formula  space group  case  theory  remark  result  measured
KNaLi$_{2}$Se$_{2}$  P4mm, no. 99  -  r²SCAN+D3(BJ)  -  theoretical widest band gap in the vicinity of the Fermi level 2.769 eV; theoretical electronic gap between occupied and empty levels 2.769 eV  -
In$_{4}$Al$_{2}$PAs$_{5}$  Cm, no. 8  -  SCAN  doubtful: it includes the strain energy of another functional's geometry  formation energy from the elements -0.41 eV/atom  -
R8 Ge(11$\bar{2}$0)  R$\bar{3}$, no. 148  6.2 Å slab, dangling bonds saturated with H  DFT-PBEsol  -  E$_{vac}$ − E$_{VBM}$ 4.72 eV  -
SnSi$_{7}$  P$\bar{4}$m2, no. 115  aluminum incorporated on the silicon sublattice (Al$_{\mathrm{Si}}$) (site 3 of 4), substitution level 1/28  WC  doubtful: it includes the strain energy of another functional's geometry  substitutional energy 0.67 eV  -
hcp Cd  P63/mmc  (0001) surface, 7.9 Å film  DFT-PBEsol  doubtful: the k-mesh, or the interpolation on it, may be too coarse  work function Φ 4.12 eV  Cd (P63/mmc): work function = 4.04 eV (mean of literature values)
rock-salt HfC  Fm-3m  (001) surface, 4.7 Å film  DFT-PBE  -  work function Φ 3.09 eV  HfC (Fm-3m): work function = 3.47 eV (298 K)
HfOS  P213  (001) surface, 8.5 Å film  DFT-PBEsol  -  E$_{vac}$ − E$_{VBM}$ 5.17 eV  -
InGaAlAs3  Pmm2  Cd substituting for In, 1 in 4  DFT-PBEsol  -  theoretical widest band gap in the vicinity of the Fermi level 0.220 eV; theoretical electronic gap between occupied and empty levels 0.000 eV  -